- gas-phase dissociative electron attachment e⁻ + GaMe2(SiMe3) → GaMe2 + SiMe3⁻: CCSD(T)//ωB97X-D3(BJ) (remark: not checked against measurements) thermochemical threshold energy at 0 K 2.09 eV
- substitutional As_Si at the coincidence boundary between B20 CoSi (001) and Ti (0001), substitutional Si site, distance to interface 1.0 Å, area per solute atom 1.15 nm², surface unit cell ratio 6:15, rotation angle 0°, Ti strain 3.4% and -0.5%: DFT-r2SCAN (remark: not checked against measurements; an idealized interface, with no sites tried inside the Ti; the partner has distorted; r2SCAN probably overstates its magnetism; a lower structure may exist; a lower, rearranged form isn't counted; may not be fully relaxed; the host has moments that may be an artifact; the interface was relaxed in a higher electronic state) segregation energy from a substitutional site in bulk CoSi (negative if bound) -0.94 eV
- Cl on O's site in amorphous Ga-Zn oxide (Ga:Zn = 5:1), at an O site originally bonded to Ga at 1.86 Å, Ga at 1.86 Å, Ga at 1.95 Å, Fermi level at the conduction band minimum, against ½Cl2 and ½O2: DD-PBE0 (remark: a learned potential made the glass; not checked against measurements; one site in one model; includes a lasting rearrangement of the glass) formation energy (charge +1) 2.61 eV
- Al3Sc [Pm-3m, no. 221], L1₂ structure, superimposed hydrostatic tension of 2 GPa, [111] tension, other stresses relaxed, stress and strain relative to the dilated cell: DFT-PBEsol (remark: not checked against measurements) ideal tensile strength (first peak of the true stress) 14.0 GPa, engineering tensile strain at the peak stress 20 %
- anatase TiO2 [I41/amd], Bi on Ti's site, net spin 1 μB at charge 0 and 0 μB at charge -1: HISS (remark: one charge is never the lowest (negative U); the host also self-traps holes; such values missed their lab check) emission width at 0 K (hole capture at charge -1) 0.59 eV
- CH2CHCH2 adsorbed on Ni-terminated δ-Ni2Si(100) (axes b < a < c) precovered with 11.5 Si per nm², 1.05 nm² cell: rev-vdW-DF2 (remark: the surface itself rearranges) net Bader charge on the adsorbate -1.71 e, work function change on adsorption -0.34 eV, highest harmonic wavenumber of the adsorbate 2954 cm-1
- amorphous oxide with a metal composition of In:Ga:Zn = 3:1:1, O atom (bonded to 2 In, 1 Ga and 1 Zn; to 1 In, 1 Ga and 1 Zn without the defect; 2.88 Å from the defect) at an O vacancy (charge +2; the missing O was bonded to 2 In and 2 Zn; nearest metals In at 2.0 Å, In at 2.2 Å, Zn at 2.6 Å, Zn at 2.9 Å and Zn at 3.1 Å): DFT-r2SCAN (remark: not checked against measurements; a learned potential made the glass; includes a lasting rearrangement of the glass; without the cell's charged background, about 0.2 eV higher per unit of positive charge; with the core hole its sign may differ) initial-state O 1s binding-energy shift (relative to its element's mean in the defect-free film) 0.01 eV, initial-state O 1s binding-energy shift (relative to the same atom without the defect) 0.54 eV
- rutile GeO2, complex formed by an oxygen monovacancy and a gallium dopant on a germanium site, energetically preferred configuration in each charge state: DFT-HSE06 (remark: not checked against measurements) lowest principal value of the elastic dipole (positive if it expands the crystal) (charge +1, Fermi level at the valence band top) -0.8 eV, middle principal value of the elastic dipole (positive if it expands the crystal) (charge +1, Fermi level at the valence band top) 8.5 eV, highest principal value of the elastic dipole (positive if it expands the crystal) (charge +1, Fermi level at the valence band top) 12.8 eV
- defect-free freestanding 1H-WS2 monolayer with one C atom on it, at the landing position: rev-vdW-DF2 on r²SCAN+rVV10 geometries net spin moment 2 μB
- reaction Ir(MeCp)(cod)* → Ir(cyclo[C(CH2)CHCHCHCH])(cod)* + H* on Ir(211) precovered with 5.5 H per nm², 1.82 nm² cell, cod: 1,5-cyclooctadiene: rev-vdW-DF2 (remark: this method missed its lab check on clean surfaces' barriers; an adsorbate's ring lies on the surface, and has nearly left its metal; the barrier may be far too high, as the path may not begin at the reactant's lowest pose) activation barrier from the adsorbed reactant 0.78 eV
- oxygen vacancy near the a-Al2O3/a-SiO2 interface, 5.2 Å into the amorphous Al2O3 from interface 1, total charge 0, reaction: among the atoms of the O vacancy + H2, a step that breaks Al-O, Al-H, Al-H, Al-O, Al-H and Al-O and forms Al-O, Al-O, Al-O and Al-H: RPBE (remark: one path at one site in one model; the products have a lower arrangement; the end differs between HSE06 and r2SCAN; not checked against measurements) reaction energy (final less initial state) 0.78 eV
- ordered Mg0.5Zn0.5O [Pmc21, no. 26], tungsten dopant on a zinc site, chemically ordered alloy: DFT-r2SCAN (remark: the spin is unsure) unpaired electrons (charge +4) 0.0, unpaired electrons (charge +3) 1, unpaired electrons (charge +2) 2, unpaired electrons (charge +1) 3, unpaired electrons (charge 0) 2, local moment on the W atom (charge +3, in its PAW sphere) 0.82 μB
- a shorted capacitor of polar (Pca21) Hf0.5Zr0.5O2 (111) between Pt(111) electrodes, 6 cation planes thick, ordered alloy, fcc Pt strained to fit the film, abrupt single-domain model, polarization counted from cubic fluorite, with 1 O removed for each outermost cation at its top interface, polarized toward the top interface: r²SCAN+rVV10 (remark: the same calculation in HSE06 missed its lab check; an electrode reconstructed; the film became polar in the plane at an interface) electron barrier (interface that the polarization points away from) 2.18 eV, electron barrier (interface that the polarization points toward) 1.20 eV, hole barrier (interface that the polarization points away from) 2.37 eV, hole barrier (interface that the polarization points toward) 3.35 eV
- Ti2N [P42/mnm, no. 136], anti-rutile-type structure, in tension along [100], other stresses relaxed: DFT-r2SCAN (remark: not checked against measurements) engineering tensile strain at the peak stress 30 %
- C [Fd-3m], As on C's site next to a vacancy of C, net spin 2 μB at charge +1 and 1 μB at charge 0: DD-r²SCAN (remark: such values missed their lab check) vertical emission energy if radiative (electron capture at charge +1) 4.79 eV, vertical photoionization energy (electron release from charge 0) 4.98 eV, vertical emission energy if radiative (hole capture at charge 0) 0.61 eV, vertical photoionization energy (hole release from charge +1) 0.79 eV
- NbP [I41md], free-standing 0.67 nm thick (100) film, 4 atomic layers, with 2.6 H atoms/nm² adsorbed in an ordered layer on the top face: PBEsol on rescaled r²SCAN geometries (remark: not checked against measurements) adsorption energy per H atom (against ½ H2, negative if bound, without zero-point energy) -1.36 eV